{"compound": "MnV5Nb2SiB4", "space_group": "P4cc", "method": "r2SCAN meta-GGA", "formation energy [eV/atom]": -0.69}